Simulation summary

Calculations on rhombohedral Ag₇Zr₆F₃₁ (silver zirconium fluoride) [R-3] with PBE0, of the electrons alone, at long wavelengths yield an optical anisotropy Δn of 0.007 and an index of refraction (n) of 1.639. Calculations on orthorhombic RbNbSe₃ (rubidium niobium selenide) [Cmc2₁] with r2SCAN+rVV10 yield an ωp,a of 0.39 eV, a b-axis plasma energy ħω_p of 0.39 eV, an unscreened plasma frequency along c of 0.60 eV and an intraband plasma frequency maximised over crystal directions of 0.60 eV.